formula, symmetry, system, theory, remark, result
Ag3Sn, No. 221, constrained to the Pt3Sn lattice, PET-OMAD-S (machine-learned potential), -, "longitudinal wave speed c_L in a polycrystal 4.516 km/s; speed of sound (shear waves, polycrystal) 1.796 km/s; elastic-constant Debye temperature T_D 240.2 K"
CoGe, P63/mmc, -, PW91, doubtful: it includes the strain energy of another functional's geometry, E_form 0.25 eV per atom